Simulation summary

At the rev-vdW-DF2//r²SCAN+rVV10 level, trisilylamine adsorbed on Ge(100)-(2×1), with one H on each dimer atom (coverage 0.78 per nm², intact) (remark: not checked against measurements) shows an adsorption energy (negative if bound) of -0.41 eV.

According to DFT (r2SCAN), an N vacancy near the Si3N4/Al0.25Ga0.75N interface, polar faces of Al0.25Ga0.75N (3.7 Å into the amorphous Si3N4 from interface 2, the N face, (000-1), of Al0.25Ga0.75N against Si3N4, at a site bonded to 3 Si) (remark: one site in one model; shallow levels aren't counted; includes a wider rearrangement of the stack; the carrier is trapped on other atoms nearby; the defect moves or rebonds away from this site) has a stable charge with the Fermi level at the VBM of Al0.25Ga0.75N of 3 e and a stable charge with the Fermi level at the CBM of Al0.25Ga0.75N of -1 e.

At the r²SCAN+rVV10 level, NH2 on the bare molybdenum (110) surface (coverage 0.89 per nm², intact) shows a shortest bond from adsorbate N to surface Mo of 2.17 Å and a largest change in N-H bond length on adsorption of -0.010 Å.

According to DD-RSH-CAM, interstitial C in ScAl7N8 in Cm (an ordered alloy) (remark: a lower state may be missing; this method missed its lab check on levels) has a zero phonon line (hole capture at charge 0) of 3.35 eV, a relaxation energy (hole capture at charge 0) of 1.00 eV, a mean phonon energy (hole capture at charge 0) of 131 meV, a lower bound on the Huang Rhys factor (hole capture at charge 0) of 7.6, a classical barrier to nonradiative capture (hole capture at charge 0) of 1.39 eV and an emission peak if radiative (hole capture at charge 0) of 2.36 eV.